Calculated properties

With PBEsol, we obtain for hexagonal La2O3 [P-3m1, no. 164] (under uniaxial strain of -1% in the [1-100] direction) a lowest zone-centre optic mode frequency (negative when imaginary) of 103.6 1/cm, an average lattice thermal conductivity at 300 K of 3.856 W m-1 K-1, a κL perpendicular to c at 300 K of 3.975 W m-1 K-1, a lattice thermal conductivity κL along c at 300 K of 3.618 W m-1 K-1 and a κl,avg (300 K, no isotope scattering) of 3.857 W m-1 K-1.
With r2SCAN+D3(BJ), we obtain for monoclinic ordered Zr0.75Ti0.25Se0.5Te1.5 [P2/m, no. 10] (+2% biaxial strain in (001), no Poisson relaxation) a lowest zone-centre optic mode frequency (negative when imaginary) of 35.99 1/cm.
With MACE-MPA-0 (machine-learned potential), we obtain for La6MnZnN2 [I4/mmm] (+2.4% biaxial strain in the (110) plane, other dimensions held) a lowest zone-centre optic mode frequency (negative when imaginary) of 46.52 1/cm.
Calculations on hexagonal ordered Hf2In0.5Ga0.5C [P-6m2, no. 187] with PBEsol yield a lowest zone-centre optic mode frequency (negative when imaginary) of 49.91 1/cm, a ρab (phonon-limited, 300 K) of 10.68 μΩ cm, a c-axis electron-phonon resistivity at 300 K of 69.24 μΩ cm, a dimensionless electron–phonon coupling λel-ph of 0.201 and a 300 K electron mean free path of 12.76 nm.
Calculations on monoclinic ordered Cs0.5Rb0.5GeF3 [Pm, no. 6] (fixed CsKGe2F6 cell) with HSE06 yield a lowest zone-centre optic mode frequency (negative when imaginary) of 36.48 1/cm.
With PBEsol, we obtain for hexagonal Pt2Sc3Mg3 [P-62m, no. 189] a lowest zone-centre optic mode frequency (negative when imaginary) of 85.46 1/cm, a ρab (phonon-limited, 300 K) of 33.57 μΩ cm, a c-axis electron-phonon resistivity at 300 K of 45.50 μΩ cm, a dimensionless electron–phonon coupling λel-ph of 0.398 and a 300 K electron mean free path of 4.716 nm.
With HSE06+D3(BJ), we obtain for LaBr2 [R3m] (+2.4% biaxial strain in the (0001) plane, other dimensions held) a lowest zone-centre optic mode frequency (negative when imaginary) of -100.5 1/cm.
Calculations on orthorhombic Cu5Ti [Cmmm, no. 65] with PBEsol yield a lowest zone-centre optic mode frequency (negative when imaginary) of 144.9 1/cm.
With r2SCAN, we obtain for rhombohedral SnK2TeO6 [R3, no. 146] a lowest zone-centre optic mode frequency (negative when imaginary) of 131.9 1/cm, a mean electronic dielectric constant ε∞ of 3.010, a n∞ (orientational average) of 1.735 and an optical birefringence (extraordinary minus ordinary) of -0.162.
With r2SCAN, we obtain for rhombohedral ZnHf2N [R-3m, no. 166] a lowest zone-centre optic mode frequency (negative when imaginary) of 114.3 1/cm.
With MACE-MPA-0 (machine-learned potential), we obtain for tetragonal Al2Zn2Ba [P4/mmm, no. 123] a lowest zone-centre optic mode frequency (negative when imaginary) of 88.08 1/cm.
With r2SCAN, we obtain for orthorhombic HgNa2Cl4 [Cmmm, no. 65] a lowest zone-centre optic mode frequency (negative when imaginary) of 39.42 1/cm, a mean electronic dielectric constant ε∞ of 2.888 and a n∞ (orientational average) of 1.699.